{"formula": "NaLiCo2O4", "sg": "C2/m", "xc": "PBEsol", "remark": "doubtful", "average electron effective mass [m_e]": 1.30}
{"formula": "HfSTe", "sg": "P63mc", "case": "sheet, 2-layer slab", "xc": "PBE", "workfunction [eV]": 5.15}
{"formula": "Mn3Ge", "sg": "P63/mmc", "case": "Al substituting for Ge, 1 in 6", "xc": "PBE", "remark": "doubtful", "energy of substitution [eV]": 0.12}
{"formula": "Mg4S2SeTe", "sg": "P3m1", "case": "neutral Se-on-Te antisite, 32-atom cell", "xc": "PBE", "mean radial displacement of the defect's first coordination shell (positive outward) [angstrom]": -0.146, "displacement d_max of the most displaced host atom [angstrom]": 0.170}
{"formula": "InAuSb2", "sg": "R3m", "case": "Mg-on-In substitution, sublattice concentration 1/7", "xc": "PET-OMat-S (machine-learned potential)", "energy of substitution [eV]": 0.23}
{"formula": "TaNbVC2N", "sg": "Pm", "xc": "PET-OMat-S (machine-learned potential)", "ΔEf [eV atom⁻¹]": -0.38}
{"formula": "Na8TiSiO8", "sg": "P1", "xc": "SevenNet-0 (machine-learned potential)", "polycrystalline transverse sound velocity [km s⁻¹]": 3.230, "θD^el [K]": 445.5}
{"formula": "ordered Sn0.5Ge0.5", "sg": "Iba2", "xc": "LDA", "remark": "doubtful: it includes the strain energy of another functional's geometry", "ΔE_mix vs. Ia-3 Sn and Ia-3 Ge [meV per atom]": 24.33}
{"formula": "(111) L12 Co3Pt surface", "case": "thickness t = 8.3 Å", "xc": "PBEsol", "D(E) averaged from about 0.2 eV below to about 0.2 eV above EF [states/eV per atom]": 1.096, "spin polarization around the Fermi energy [%]": -71.87, "largest single-site spin moment (m_max) [Bohr magnetons]": 1.806}
{"formula": "Pb3CdSeSTe2", "sg": "P1", "xc": "PET-OMAD-S (machine-learned potential)", "compression modulus [GPa]": 48}
{"formula": "ordered In0.75Ga0.25N", "sg": "Pm", "xc": "PBE", "mean nearest-neighbour (NN) distance of indium for a coordination number of 4 [angstrom]": 2.175}
{"formula": "Li4SiGeO6", "sg": "Cm", "xc": "PBEsol", "volumetric mass density [g/cc]": 3.040, "average nearest-neighbour interatomic distance [angstrom]": 1.756, "a-axis lattice constant [angstrom]": 5.423, "b-axis lattice constant [angstrom]": 9.496, "c lattice constant [angstrom]": 4.762, "angle between the a and c axes of the conventional cell [deg]": 90.17}
{"formula": "AuSn4", "sg": "C2/c", "case": "As-on-Sn substitution, sublattice concentration 1/24", "xc": "PBEsol", "energy of substitution [eV]": 0.35}
{"formula": "IrCo3", "sg": "P-6m2", "case": "neutral Co on the Ir site, 36 atoms/cell", "xc": "PBEsol", "mean radial displacement of the defect's first coordination shell (positive outward) [angstrom]": -0.029, "displacement d_max of the most displaced host atom [angstrom]": 0.032}
{"formula": "WMo3S5Se3", "sg": "Cm", "case": "Re-on-Mo substitution (site 1 of 3), sublattice concentration 1/6", "xc": "PET-OMat-S+D3(BJ) (machine-learned potential)", "energy of substitution [eV]": 1.20}
{"formula": "(110) zinc-blende Si0.5Ge0.5 surface", "case": "H-terminated 9.8 Å slab", "xc": "HSE06", "VBM depth below vacuum [eV]": 4.92}
{"formula": "GeC2N4", "sg": "Pn-3m", "xc": "PBE", "V/N [Å3/atom]": 23.5}
{"formula": "CoNiSi4", "sg": "R-3m", "xc": "PBEsol", "a-axis lattice constant [angstrom]": 3.769, "c lattice constant [angstrom]": 18.50}
{"formula": "(0001) TaGeSi surface", "sg": "P3212", "case": "thickness t = 6.6 Å", "xc": "PBE", "D(E) averaged from about 0.2 eV below to about 0.2 eV above EF [states/eV per atom]": 0.749}
{"formula": "tausonite (STO)", "case": "Ba-on-Sr substitution, sublattice concentration 1/8", "xc": "PBEsol", "a-axis lattice constant [angstrom]": 3.904, "mean dopant-site bond length (CN = 12) [angstrom]": 2.797, "change in average atomic volume [%]": 0.861}
{"formula": "Th2CeO6", "sg": "Immm", "xc": "PBEsol", "calculated direct band gap [eV]": 1.958}
{"formula": "(11-20) ordered SnSe0.5Te0.5 surface", "sg": "R-3m", "case": "thickness t = 8.6 Å", "xc": "HSE06", "calculated direct band gap [eV]": 1.006}
{"formula": "MnCo2Ni", "sg": "Pmm2", "case": "(110) surface, 4.1 Å film", "xc": "PBE", "workfunction [eV]": 4.71}
{"formula": "chalcopyrite BeSiAs2", "xc": "MACE-MPA-0 (machine-learned potential)", "V/N [Å3/atom]": 19.4}